{"formula": "wurtzite AlN", "case": "substitutional Ca impurity at the Al site paired with a substitutional B impurity at the Al site", "xc": "DFT-r2SCAN", "energy of the lowest-lying structure found with net charge -1 and pair distance 4.37 Å, referenced to the closest pair [eV]": 0.42}
{"formula": "wurtzite GaN", "case": "substitutional Li impurity at the Ga site paired with a substitutional Li impurity at the Ga site", "xc": "DFT-r2SCAN", "remark": "Li_Ga–Li_Ga(-4) may not be converged", "energy of the lowest-lying structure found with net charge -4 and pair distance 4.5 Å, referenced to the closest pair [eV]": -0.78}
{"formula": "zinc-blende AsGa", "case": "substitutional Si impurity at the As site paired with a substitutional Cu impurity at the Ga site", "xc": "DFT-r2SCAN", "remark": "Cu_Ga–Si_As can rearrange into a lower defect", "energy of the lowest-lying structure found with net charge -3 and pair distance 4.7 Å, referenced to the closest pair [eV]": -0.42}
{"formula": "zinc-blende GaP", "sg": "F-43m", "case": "O on P's site next to a vacancy of Ga", "xc": "DFT-r2SCAN", "energy of the lowest-lying structure found with net charge -2 and pair distance 4.52 Å, referenced to the closest pair [eV]": 1.37}
{"formula": "4H-CSi", "case": "substitutional P impurity at the C site paired with a substitutional B impurity at the Si site", "xc": "DFT-r2SCAN", "remark": "B_Si–P_C(0) can rearrange into a lower defect", "energy of the lowest-lying structure found with net charge 0 and pair distance 3.61 Å, referenced to the closest pair [eV]": 1.29}
{"formula": "2H-MoS2", "case": "substitutional O impurity at the S site paired with a substitutional F impurity at the S site", "xc": "DFT-r2SCAN", "energy of the lowest-lying structure found with net charge +1 and pair distance 4.44 Å, referenced to the closest pair [eV]": 0.38, "energy of the lowest-lying structure found with net charge +1 and pair distance 4.77 Å, referenced to the closest pair [eV]": 0.28}
{"formula": "alpha-Al2O3", "case": "substitutional Ti impurity at the Al site paired with a substitutional La impurity at the Al site", "xc": "DFT-r2SCAN", "energy of the lowest-lying structure found with net charge +1 and pair distance 3.85 Å, referenced to the closest pair [eV]": 0.50}
{"formula": "diamond cubic Si", "sg": "Fd-3m", "case": "Ga on Si's site next to Se on Si's site", "xc": "DFT-r2SCAN", "energy of the lowest-lying structure found with net charge +1 and pair distance 3.85 Å, referenced to the closest pair [eV]": 0.74, "energy of the lowest-lying structure found with net charge +1 and pair distance 4.52 Å, referenced to the closest pair [eV]": 0.85, "energy of the lowest-lying structure found with net charge +1 and pair distance 5.45 Å, referenced to the closest pair [eV]": 0.92}